Computed values

| formula | symmetry | system | theory | result |
|---|---|---|---|---|
| Hf2Ta3Nb3C8 | C2/m | Ti substituting for Hf, 1 in 4 | r2SCAN | lattice constant a 11.00 Å; lattice constant b 6.348 Å; lattice constant c 6.362 Å; mean distance from the doped site to its 6 nearest neighbours 2.217 Å; change in volume per atom -1.119 % |
| wurtzite AlAs | No. 186 | neutral arsenic-site vacancy, 48-atom simulation cell | r2SCAN | net spin moment of the cell 0.998 μB; largest spin moment on one atom 0.146 μB |
| Cu2ZnSnS4 | No. 121 | selenium-on-zinc substitution, on 1 of 4 sublattice sites | HSE06 | lattice constant a 5.495 Å; lattice constant c 10.94 Å; mean distance from the doped site to its 4 nearest neighbours 2.660 Å; change in volume per atom 2.219 % |
| PtNi3 | R-3m | (10-10) surface, 4.5 Å film | r2SCAN | net magnetic moment 0.76 μB/atom |